First-principles data

Compound & Space group & experimental value & Method & Shear modulus of elasticity [GPa] & Young's modulus [GPa] \\
\hline
AgV2O6 & P-1 & - & r2SCAN+U & 46 & 120 \\
GaTh2GeTe2 & Immm & - & DFT (r2SCAN) & 42 & 107 \\
PaTaC2 & Pnma & - & DFT (r2SCAN) & 154 & 385 \\
CsPaO3 & Fd-3m & - & DFT (r2SCAN) & 48 & 124 \\
CeThO4 & P-3m1 & - & r2SCAN+rVV10 & 75 & 197 \\
CuGaTe2 & Pna21 & CuGaTe2 (chalcopyrite, I-42d): Young's modulus 60.4 GPa (ultrasound) & r2SCAN+rVV10 & 28 & 72 \\
CaPr2Y2Pt2Bi & I-42m & - & DFT (r2SCAN) & 22 & 59 \\
rocksalt TaC & - & shear modulus 220 GPa (B1, 300 K), Young's modulus 550 GPa & DFT-PBEsol & 232 & 570 \\
GdSb17As6TeS35 & P1 & - & r2SCAN+rVV10 & 15 & 36 \\
Gd3Ga5O12 & Ia-3d & shear modulus 88.3 GPa (garnet, 298 K, Hill average of single-crystal stiffnesses), Young's modulus 222 GPa (garnet) & DFT (r2SCAN) & 87 & 223 \\
GdCuO2 & R-3m & - & DFT (r2SCAN) & 33 & 90 \\
Bi4Rh6O19 & P1 & - & DFT (r2SCAN) & 44 & 98 \\
La2BiTaO7 & Cmcm & - & r2SCAN+rVV10 & 67 & 176 \\
D022 TaAl3 & - & - & r2SCAN+rVV10 & 117 & 276 \\
TaGeAs & P4/nmm & - & DFT (r2SCAN) & 106 & 259 \\
In2GeS4 & Imma & - & r2SCAN+rVV10 & 20 & 56 \\
GeAs & I4mm & - & DFT (r2SCAN) & 43 & 108 \\
AlTiSbO6 & Pnc2 & - & DFT (r2SCAN) & 118 & 302 \\
Ba5V3O13 & P63/m & - & r2SCAN+U & 26 & 70 \\
Ta16InSe7 & P4mm & - & r2SCAN+rVV10 & 61 & 153 \\
CoSi3P3 & Cm & - & DFT (r2SCAN) & 100 & 236 \\
CsBaMnCrN4 & Pbcm & - & DFT (r2SCAN) & 23 & 61 \\
HfB12 & Fm-3m & - & DFT (r2SCAN) & 215 & 497 \\
Mo3Ge & P4/nmm & - & DFT (r2SCAN) & 127 & 322 \\
Ni2IrPt & R-3m & - & DFT (r2SCAN) & 124 & 320 \\
AcAgO3 & Pnma & - & DFT (r2SCAN) & 38 & 102 \\
Nb6I13F & C2221 & - & r2SCAN+rVV10 & 10 & 25 \\
Sr10Sb2Te7 & I-4m2 & - & r2SCAN+rVV10 & 22 & 55 \\
Ag6BiO8(CO3) & Cc & - & DFT (r2SCAN) & 31 & 86 \\
La2Th & Immm & - & r2SCAN+rVV10 & 18 & 46 \\
LiYO2 & Pnma & - & DFT (r2SCAN) & 64 & 165 \\
tetragonal LaVO4 & I41/amd & - & DFT (r2SCAN) & 35 & 95 \\